First-principles data

| Formula | System | Method | Remark | Oxygen K-edge photoabsorption cross section at peak 1 of 4 [Mb] | σ$_{abs}$ at O K-edge peak 2 of 4 [Mb] | Photoabsorption cross-section σ at the 3rd of 4 O K-edge peaks [Mb] | O K-edge XAS peak cross-section (peak 4 of 4) [Mb] |
|---|---|---|---|---|---|---|---|
| a-In-Ga-O (cation ratio In:Ga = 1:1) | O atom (neighbours In at 2.01 Å (which has 6 O), Ga at 2.02 Å (5 O), In at 2.26 Å (7 O), In at 2.29 Å (6 O)), undefected host, quenched structure no. 8, broadening width 1 eV, energies corrected to reproduce the experimental peak in ZnO | LAK with a full core hole on r2SCAN geometries | not checked against measurements; a learned potential made the glass | 0.90 | 0.66 | 0.68 | 0.70 |
| amorphous indium gallium zinc oxide with an atomic ratio of In:Ga:Zn = 3:2:1 | O atom (neighbours Ga at 1.83 Å (which has 3 O), Ga at 1.88 Å (4 O), Zn at 2.01 Å (4 O); 1.74 Å from the defect) at an O vacancy (charge 0; the missing O was bonded to 1 In, 1 Ga and 1 Zn; nearest metals Zn at 2.1 Å, In at 2.3 Å, Ga at 2.5 Å, Ga at 2.6 Å and Zn at 3.2 Å), broadening = 1 eV, energy calibrated to expt. ZnO peak | r2SCAN with half a core hole | not checked against measurements; a learned potential made the glass | 1.08 | 0.74 | 0.61 | 0.60 |